First-principles data

ScMnSi (Pnma) was studied in MVS, where its density of states within about 0.4 eV of the Fermi level equals 0.652 states/eV per atom and its largest spin moment on one atom equals 3.200 μB.
Within optPBE-vdW, Ti4ZrTe10 (P-3m1) is found to have a density of states within about 0.4 eV of the Fermi level of 0.540 states/eV per atom.
IrIn2 (Fddd) (-1.5% uniaxial strain along [100]) was studied in r2SCAN, where its density of states within about 0.4 eV of the Fermi level equals 0.490 states/eV per atom, its energy relative to the unstrained cell equals 1.940 meV/atom and its uniaxial stress, positive in tension equals -1.968 GPa.
TaFe (Pm-3m) (spins parallel) was studied in LDA, where its density of states within about 0.4 eV of the Fermi level equals 0.923 states/eV per atom, its spin polarisation near the Fermi level equals 46.59 % and its largest spin moment on one atom equals 0.950 μB.
Co2BC (P-6m2) was studied in r2SCAN, where its density of states within about 0.4 eV of the Fermi level equals 0.504 states/eV per atom.
Os3O6Br5Cl (Fmm2) (+2% uniaxial strain along [100]) was studied in r2SCAN+D3(BJ), where its density of states within about 0.4 eV of the Fermi level equals 0.665 states/eV per atom and its uniaxial stress, positive in tension equals 2.547 GPa.
Within LDA, Si3C2Ge (Cm) (+1.5% biaxial strain in the (001) plane) is found to have a density of states within about 0.4 eV of the Fermi level of 0.137 states/eV per atom, an energy relative to the unstrained cell of 5.016 meV/atom and a mean in-plane stress, positive in tension of 4.038 GPa.
Si3C2Sn (P3m1) (-0.75% biaxial strain in the (0001) plane) was studied in LDA, where its density of states within about 0.4 eV of the Fermi level equals 0.143 states/eV per atom.